Simulation summary

- rhombohedral intermetallic Ti₃Mo₃Ru₇ (R3m), point defect Hf_Mo (next to 4 Mo and 12 Ru), substitution level 1/12: r2SCAN meta-GGA cell parameter a 5.088 Å, cell parameter along the c axis 26.38 Å, ⟨d_NN⟩ (dopant site, 16-fold coordination) 3.038 Å, per-atom volume change ΔV/V_0 0.874 %
- PdN₂O₆, nanosheet: PBEsol+SOC ionisation energy 6.96 eV
- rhombohedral intermetallic SrZn₂In (R3m), neutral point defect Bᵢ, 32-atom supercell: r²SCAN+D3(BJ)-ATM DOS near E_F (about ±0.4 eV) 0.432 states/eV per atom
- Hf4InC2As (P-6m2): DFT (PBEsol) computed VBM–CBM gap 0.00 eV
- Bi2CuO4 (I4/mmm), Au substituting for Cu, 1 in 5: HSE06 hybrid DFT (remark: doubtful: it includes the strain energy of another functional's geometry) substitution energy E_sub 0.64 eV
- hexagonal TiPo (P6₃/mmc), (101̄0) surface plane, slab thickness = 6.5 Å: N12 DOS near E_F (about ±0.2 eV) 1.160 states/eV per atom
- trigonal Sn₄PtS₉Se (P3m1), neutral point defect Sn_S (site 5 of 9), 45-atom supercell: HSE06+D3(BJ) computed largest energy gap near the Fermi level 0.475 eV, computed energy of the lowest unoccupied state relative to the highest occupied state 0.475 eV
- tetragonal intermetallic ScRhAu₂ (P4/mmm), point defect Mg_Sc, substitution level 1/8: r2SCAN meta-GGA substitution energy E_sub 1.15 eV
- WAg (Cmme), (110) surface, 10.3 Å film: r2SCAN meta-GGA DOS near E_F (about ±0.2 eV) 0.552 states/eV per atom
- Mg5Sb (Cmmm), (100) surface, 4.4 Å film: DFT-LDA DOS near E_F (about ±0.2 eV) 0.531 states/eV per atom
- tetragonal hafnium platinum silicide (HfPt₂Si₂) (I4/mmm), (100) surface plane, slab thickness = 7.9 Å: vdW-DF-C09 WF 4.69 eV
- orthorhombic tantalum rhodium gold antimonide (Ta₁₂RhAuSb₂) (Pmm2): HSE06 hybrid DFT computed VBM–CBM gap 0.00 eV
- orthorhombic magnesium mercury selenide (MgHgSe₂) (Pmn2₁), point defect Cl_Se (next to 1 Hg and 3 Mg), substitution level 1/16: r²SCAN+SOC (remark: doubtful: it includes the strain energy of another functional's geometry) substitution energy E_sub -0.03 eV
- PbMn2Br6 (C2/m), sheet, 1 layer: r²SCAN+rVV10 total magnetic moment per atom 1.11 μB/atom
- tetragonal palladium chromium oxide (PdCrO₄) (I4₁md), (110) surface plane, slab thickness = 8.9 Å: HSE06 hybrid DFT ionisation energy 7.84 eV
- Rh2ZnIn2 (P4/mbm), (100) surface, 13.0 Å film: vdW-DF2 WF 4.25 eV
- tetragonal intermetallic Ca₃Pd₂ (P4/mbm), neutral point defect Bᵢ, 30-atom supercell: vdW-DF3-opt2 DOS near E_F (about ±0.4 eV) 0.492 states/eV per atom
- orthorhombic antiperovskite Ba₃GeO, (100) surface plane, slab thickness = 7.5 Å: DFT (PBEsol) surface energy γ 0.39 J/m2
- tetragonal intermetallic Au₈Ag (I4/mmm), (110) surface plane, slab thickness = 12.2 Å: r²SCAN+SOC WF 5.07 eV
- trigonal titanium molybdenum gallium carbide (TiMo₃Ga₂C₂) (P3m1), (112̄0) surface plane, slab thickness = 7.6 Å: HSE06 hybrid DFT computed VBM–CBM gap 0.00 eV
- monoclinic InGa₂As₂Sb (Cm), (010) surface plane, slab thickness = 6.3 Å: optPBE-vdW ionisation energy 5.04 eV
- hexagonal calcium platinum boride (CaPt₃B) (P6̄m2), neutral point defect Hᵢ, 30-atom host supercell, chemical potentials taken from the elemental phases: DFT-LDA (remark: doubtful: it includes the strain energy of another functional's geometry) defect formation enthalpy ΔH_f 0.12 eV
- orthorhombic CuBSSe (I2₁2₁2₁), neutral point defect v_Cu, 32-atom host supercell, chemical potentials taken from the elemental phases: TM (remark: doubtful: it includes the strain energy of another functional's geometry) defect formation enthalpy ΔH_f 0.13 eV
- tetragonal dititanium carbide (I4₁/amd), point defect N_C, substitution level 1/8: OFR2 DOS near E_F (about ±0.4 eV) 0.535 states/eV per atom